Calculated properties

When the band of the wag of BH2 bonded to Ge and Si (one mode per cell) at the reacting site after the step B2H6(g) → BH3* + BH3(g) (at the two atoms of one dimer (bare Si and bare Ge)) on Si(001)-(2×1) slab with the remaining surface sites passivated by hydrogen (2.4 nm² per periodic cell) is calculated with GGA-PBEsol (remark: the product may have lower forms), the harmonic wavenumber is 752 cm-1.

We ran r2SCAN+rVV10 on a gain peak (mostly the antisymmetric C-H stretch of CH2 bonded to C and Si) in the infrared difference spectrum (after less before, reacting groups only, field normal to the surface, 20 cm-1 line width) of the step O-H* + Si(nPr)Cl3 → O-Si(nPr)Cl2* + HCl on a-SiO2 surface at a coverage of 4.1 OH/nm² (1.5 nm² per periodic cell) (remark: such values missed their lab check in r2SCAN+rVV10; one small patch, and a learned potential made the glass; the product may have lower forms) and found that its harmonic wavenumber is 3058 cm-1.

When the band of the scissor of CH2 bonded to C and N (mixed with the antisymmetric deformation of CH3 bonded to N; 2 modes per cell) at the reacting site after the step N-H* + Hf(NEtMe)4 → N-Hf(NEtMe)3* + HNEtMe on NH2/NH-terminated β-Si3N4(0001) (6.0 NH2 nm⁻², 6.0 NH nm⁻²) (1.5 nm² per periodic cell) is calculated with GGA-PBEsol (remark: such values missed their lab check in r2SCAN+rVV10; the product may have lower forms), the harmonic wavenumber (intensity-weighted mean) is 1388 cm-1.